Calculated properties

Calculations on YNbGe (P4/nmm) with r2SCAN yield a largest atomic moment of 0.23 μB, a magnetisation of 0.13 T, a size of the spin polarisation at Fermi level of 42 % and a lead of parallel spins over the best other order of 7 meV per magnetic atom.
With r2SCAN, we obtain for tetragonal Ba8 N8 O16 Ta7 Tc1 (P4mm) a shear modulus of 86 GPa and a Young's modulus of 212 GPa.
Calculations on Ca2MoO5 (C2) with G0W0@r2SCAN yield a computed excess of the least direct gap over the band gap by G0W0, before the exciton of 0.00 eV.
Calculations on Sc2Cl3 (C2/m) with HSE06 yield a computed least direct gap of 1.12 eV.